compound  symmetry  system  theory  remark  effective activation energy at 300 °C of diffusion by the divacancy, formation plus migration (along c) [eV]
Al6Re  Cmcm  0.2 at.% excess Al  RPBE + dilute-defect thermodynamics  the same calculation in r2SCAN missed its lab check on diffusion in compounds; a lower path may exist; may depend on the cell's size  3.57